{"formula": "S substituting for Ir at the Σ3 (112)[1-10] symmetric tilt grain boundary in IrAl with the CsCl structure", "case": "segregation site: most compressed Ir, boundary area per solute atom = 0.88 nm²", "xc": "r2SCAN", "remark": "not checked against measurements", "segregation energy relative to a substitutional site in bulk IrAl (negative = favorable segregation) [eV]": -0.77}